Calculations on B5Cr3 in P-62m with r2SCAN yield an average volume per atom of 8 Å3/atom.
Calculations on Nb3Rh2B4 in Immm with r2SCAN yield an average volume per atom of 11 Å3/atom.
Calculations on Be2C3Si2 in I-4m2 with r2SCAN yield an average volume per atom of 9 Å3/atom.
With r2SCAN+rVV10, we obtain for In2Ga4S9 in Cmc21 an average volume per atom of 22 Å3/atom.